Simulation summary

orthorhombic Ti$_{5}$Tl (Cmmm) | r²SCAN, from the optical spectrum | ħω_p (Drude): 1.92 eV
rhombohedral LiLa$_{2}$FeO$_{6}$ (R-3) | hybrid DFT (HSE06) | calculated lowest direct bandgap: 2.86 eV | calculated energy gap including spin-orbit interaction: 2.74 eV
orthorhombic Ti$_{4}$GeN$_{2}$ (Cmcm) | linear response in r²SCAN | EPC constant λ: 0.33
trigonal Al$_{2}$S$_{3}$ (P-3m1) | HSE06+D3 | ΔE$_{f}$: -1.2 eV per atom; vs lab value: Al2S3 (P61): formation enthalpy = -172.9 kcal/mol (298 K, combustion microbomb calorimetry)
Gd2Mo3O12 (P-421m) | DFT (r2SCAN) | maximum longitudinal piezoelectric coefficient d$_{33}$: 2.0 pC/N | e$_{33}$,max: 0.10 C m⁻² | largest thin-film transverse piezoelectric coefficient e31,f: 0.16 C m⁻² | hydrostatic piezoelectric strain constant: 0.0 pC/N | largest shear piezoelectric strain constant: 5.2 pC/N
BaHf(BO3)2 (R-3) | Boltzmann equation in the hybrid HSE06 | relative coherence contribution to the lattice thermal conductivity at 300 K (BTE, HSE06): 10.29 % | κ$_{L}$,max/κ$_{L}$,min at 300 K (HSE06, BTE): 2.12 | κ$_{L}$ along the lowest-κ direction at 300 K (HSE06, BTE): 1.58 W m-1 K-1 | mean fractional phonon linewidth ⟨Γ/ω⟩ at T = 300 K from HSE06: 3.7 % | direction-averaged lattice thermal conductivity κ$_{lat}$ at 300 K from the HSE06 phonon BTE: 2.75 W m-1 K-1
monoclinic KHf$_{3}$Te$_{6}$ (C2/m) | DFT (r2SCAN) | ΔE$_{f}$: -1.1 eV per atom
tetragonal GdZnSi$_{3}$(1 1 0) surface (I4mm) | r²SCAN+rVV10 | surface energy σ: 0.8 J/m²
orthorhombic Ba$_{3}$Ir (Pnma) | DFT (r2SCAN) | crystallographic density D$_{x}$: 6.00 g/cc | energy relative to competing phases: 87 meV/atom | cohesive energy (E$_{coh}$): 3.45 eV per atom | total DOS at the Fermi energy: 0.80 per eV per atom
trigonal Ag$_{3}$O (P-31m) | DFT (r2SCAN) | crystallographic density D$_{x}$: 9.25 g/cc | energy relative to competing phases: -17 meV/atom | cohesive energy (E$_{coh}$): 2.99 eV per atom | total DOS at the Fermi energy: 0.14 per eV per atom
monoclinic Sc$_{4}$Zn (C2/m) | DFT (r2SCAN) | calculated band gap: 0.0 eV
KPb (I41/acd) | DFT (r2SCAN) | crystallographic density D$_{x}$: 5.10 g/cc | energy relative to competing phases: -138 meV/atom | cohesive energy (E$_{coh}$): 2.20 eV per atom
monoclinic Tl$_{4}$SiS$_{4}$(0 2 1) surface (Cc) | r²SCAN+rVV10 | surface energy σ: 0.3 J/m²
tetragonal MgMnTe$_{2}$ (P-4m2) | DFT (r2SCAN) | r2SCAN BTE mean free path Λ$_{50}$ at 50% thermal conductivity accumulation at 300 K: 274.9 nm | τ$_{4ph}$⁻¹/τ$_{tot}$⁻¹ for heat-carrying modes (r2SCAN-BTE, T = 300 K): 27.7 % | lattice thermal conductivity enhancement on isotopic purification at 300 K (r2SCAN): 3.2 %
monoclinic Ag$_{2}$Ga$_{2}$Se$_{3}$S (C2) | hybrid DFT (HSE06) | calculated band gap: 1.6 eV
tetragonal VTeI (I-4m2) | DFT (r2SCAN) (remark: the magnetic order is undecided) | magnetization M: 0.7 μB/atom